We ran r2SCAN on intermetallic PtAg₅ (No. 189) and found that its phonon resistivity ρph perpendicular to c at room temperature is 2.744 uOhm cm, its c-axis electron-phonon resistivity at room temperature is 3.047 uOhm cm, its electron-phonon mass enhancement parameter λ is 0.123 and its electronic MFP λe (T = 300 K) is 40.16 nm.